{"formula": "InGaAl10N10As2", "sg": "P1, triclinic", "case": "uniaxial [100] strain of +1%", "xc": "MACE-MPA-0 (machine-learned potential)", "energy relative to the unstrained structure [meV atom⁻¹]": 0.646, "σ_uniaxial (tensile > 0) [GPa]": 1.640}
{"formula": "CoNiSi4", "sg": "Pmmn, orthorhombic", "case": "under biaxial strain of +3% in the (100) plane", "xc": "WC", "remark": "doubtful", "energy relative to the unstrained structure [meV atom⁻¹]": 21.22}
{"formula": "SrAg2AuGa4", "sg": "I4/mmm, tetragonal", "case": "uniaxial [001] strain of +2.4%", "xc": "PBEsol", "remark": "doubtful", "energy relative to the unstrained structure [meV atom⁻¹]": 1.441}
{"formula": "Ga4B3As7", "sg": "R3m, rhombohedral", "case": "under biaxial strain of -2% in the (0001) plane", "xc": "PBEsol", "energy relative to the unstrained structure [meV atom⁻¹]": 9.447, "average of the two in-plane principal stresses (tension taken as positive) [GPa]": -4.171}
{"formula": "Cu2GaAlSe4", "sg": "Aem2, orthorhombic", "case": "under biaxial strain of +2.4% in the (001) plane", "xc": "PET-OMat-S (machine-learned potential)", "energy relative to the unstrained structure [meV atom⁻¹]": 5.013, "average of the two in-plane principal stresses (tension taken as positive) [GPa]": 1.466}
{"formula": "β-Li3TaO4", "sg": "C2/c", "case": "-2% uniaxial strain along [100]", "xc": "PBEsol", "energy relative to the unstrained structure [meV atom⁻¹]": 1.270, "σ_uniaxial (tensile > 0) [GPa]": -1.976}
{"formula": "Cs2SnGeI6", "sg": "R3m, rhombohedral", "case": "uniaxial [11-20] strain of -1%", "xc": "PBEsol", "energy relative to the unstrained structure [meV atom⁻¹]": 0.293, "σ_uniaxial (tensile > 0) [GPa]": -0.210}
{"formula": "A15 Nb3Sn", "sg": "Pm-3n", "case": "-3% biaxial strain in the (110) plane, other dimensions held", "xc": "HSE12s", "energy relative to the unstrained structure [meV atom⁻¹]": 35.32, "average of the two in-plane principal stresses (tension taken as positive) [GPa]": -13.02}
{"formula": "Au", "case": "uniaxial [110] strain of +2.4%", "xc": "PET-OMat-S (machine-learned potential)", "energy relative to the unstrained structure [meV atom⁻¹]": -0.103, "σ_uniaxial (tensile > 0) [GPa]": -0.029}
{"formula": "hexagonal diamond Si", "case": "under biaxial strain of -2.4% in the (11-20) plane", "xc": "Stillinger-Weber (force field)", "energy relative to the unstrained structure [meV atom⁻¹]": 13.23, "average of the two in-plane principal stresses (tension taken as positive) [GPa]": -4.446}
{"formula": "Pd4Ag5", "sg": "Immm, orthorhombic", "case": "under biaxial strain of +1.5% in the (100) plane", "xc": "PET-MAD-S 1.6 (machine-learned potential)", "energy relative to the unstrained structure [meV atom⁻¹]": 3.664, "average of the two in-plane principal stresses (tension taken as positive) [GPa]": 2.421}
{"formula": "NaAg3HfTe4", "sg": "P-43m, cubic", "case": "uniaxial [001] strain of +1.6%", "xc": "SevenNet-0 (machine-learned potential)", "energy relative to the unstrained structure [meV atom⁻¹]": 0.416, "σ_uniaxial (tensile > 0) [GPa]": 0.254}
{"formula": "Sr3GeO", "sg": "Pnma, orthorhombic", "case": "uniaxial [010] strain of -1.2%", "xc": "PET-OMat-S+D3(BJ) (machine-learned potential)", "energy relative to the unstrained structure [meV atom⁻¹]": 0.767, "σ_uniaxial (tensile > 0) [GPa]": -0.880}
{"formula": "Ti3Fe4Ga", "sg": "P4/mmm, tetragonal", "case": "under biaxial strain of +1.5% in the (001) plane", "xc": "PET-OMat-S (machine-learned potential)", "energy relative to the unstrained structure [meV atom⁻¹]": 6.226, "average of the two in-plane principal stresses (tension taken as positive) [GPa]": 5.116}
{"formula": "Ge3Sn2SeTe4", "sg": "Imm2", "case": "+2% biaxial strain in the (001) plane", "xc": "r2SCAN", "energy relative to the unstrained structure [meV atom⁻¹]": 6.475, "average of the two in-plane principal stresses (tension taken as positive) [GPa]": 1.793}
{"formula": "TiS2", "case": "isolated sheet, both in-plane lattice constants changed by +1%", "xc": "r2SCAN", "energy relative to the unstrained structure [meV atom⁻¹]": 1.736, "mean normal membrane stress (tension positive) [N/m]": 1.005}
{"formula": "Hg7O3Cl2", "sg": "Pbcm, orthorhombic", "case": "under biaxial strain of -1% in the (001) plane", "xc": "LDA", "remark": "doubtful: it relaxed to a cell whose proportions differ from the given one's by over 8%", "energy relative to the unstrained structure [meV atom⁻¹]": 0.967, "average of the two in-plane principal stresses (tension taken as positive) [GPa]": -0.725}
{"formula": "TiCo7", "sg": "Fm-3m", "case": "-0.75% biaxial strain in the (001) plane", "xc": "PBEsol", "energy relative to the unstrained structure [meV atom⁻¹]": 1.089, "average of the two in-plane principal stresses (tension taken as positive) [GPa]": -2.057}
{"formula": "V5Ni", "sg": "P63/mmc, hexagonal", "case": "+5.4% [1-100]/[0001] shear strain", "xc": "MEAM (force field)", "energy relative to the unstrained structure [meV atom⁻¹]": 1.796, "shearing stress [GPa]": 0.934}
{"formula": "K2TlPO4", "sg": "Imm2, orthorhombic", "case": "under biaxial strain of -0.75% in the (001) plane", "xc": "MACE-MPA-0 (machine-learned potential)", "energy relative to the unstrained structure [meV atom⁻¹]": 0.463, "average of the two in-plane principal stresses (tension taken as positive) [GPa]": -0.551}
{"formula": "MgCd2Hg2Te5", "sg": "Imm2, orthorhombic", "case": "+4.5% (001) biaxial strain, out-of-plane dimension fixed", "xc": "r2SCAN", "energy relative to the unstrained structure [meV atom⁻¹]": 33.28, "average of the two in-plane principal stresses (tension taken as positive) [GPa]": 3.133}
{"formula": "HfFe4Zr", "sg": "F-43m, cubic", "case": "uniaxial [001] strain of +1%", "xc": "PBEsol", "energy relative to the unstrained structure [meV atom⁻¹]": 0.670, "σ_uniaxial (tensile > 0) [GPa]": 1.634}
{"formula": "ZrW2NbC4", "sg": "C2/m, monoclinic", "case": "under biaxial strain of +2.4% in the (001) plane", "xc": "PET-OMat-S (machine-learned potential)", "energy relative to the unstrained structure [meV atom⁻¹]": 22.46, "average of the two in-plane principal stresses (tension taken as positive) [GPa]": 12.80}
{"formula": "Mo2CoPtAl8", "sg": "R3, rhombohedral", "case": "under biaxial strain of -3% in the (10-10) plane", "xc": "r2SCAN", "remark": "doubtful", "energy relative to the unstrained structure [meV atom⁻¹]": 25.94}
{"formula": "C14H12N2O4", "sg": "P-1, triclinic", "case": "under biaxial strain of -0.8% in the (001) plane", "xc": "rVV10", "energy relative to the unstrained structure [meV atom⁻¹]": 0.052, "average of the two in-plane principal stresses (tension taken as positive) [GPa]": -0.103}
{"formula": "SiGe7", "sg": "P-4m2, tetragonal", "case": "uniaxial [001] strain of +1.5%", "xc": "Tersoff (force field)", "energy relative to the unstrained structure [meV atom⁻¹]": 1.774, "σ_uniaxial (tensile > 0) [GPa]": 1.694}
{"formula": "In3Ga2As3Sb2", "sg": "Imm2", "case": "+3% uniaxial strain along [010], other dimensions held", "xc": "MACE-MPA-0 (machine-learned potential)", "energy relative to the unstrained structure [meV atom⁻¹]": 6.691, "σ_uniaxial (tensile > 0) [GPa]": 2.367}
{"formula": "C2Cl2FNS", "sg": "P212121, orthorhombic", "case": "under biaxial strain of +2.4% in the (001) plane", "xc": "r2SCAN+rVV10", "energy relative to the unstrained structure [meV atom⁻¹]": 0.884, "average of the two in-plane principal stresses (tension taken as positive) [GPa]": 0.287}
{"formula": "stannite Cu2CdSiTe4", "case": "under biaxial strain of -4.5% in the (100) plane", "xc": "MACE-MPA-0 (machine-learned potential)", "energy relative to the unstrained structure [meV atom⁻¹]": 19.77, "average of the two in-plane principal stresses (tension taken as positive) [GPa]": -2.474}
{"formula": "La4Y3AlO12", "sg": "P-1, triclinic", "case": "+2.4% (100) biaxial strain, out-of-plane dimension fixed", "xc": "r2SCAN", "energy relative to the unstrained structure [meV atom⁻¹]": 15.21, "average of the two in-plane principal stresses (tension taken as positive) [GPa]": 7.122}
{"formula": "CSi5", "sg": "R32", "case": "-0.5% biaxial strain in the (0001) plane", "xc": "N12", "energy relative to the unstrained structure [meV atom⁻¹]": 0.749, "average of the two in-plane principal stresses (tension taken as positive) [GPa]": -1.438}
{"formula": "Co5Ni3Pt2", "sg": "Amm2, orthorhombic", "case": "+2.25% [010]/[001] shear strain", "xc": "EAM (force field)", "energy relative to the unstrained structure [meV atom⁻¹]": 0.933, "shearing stress [GPa]": 1.172}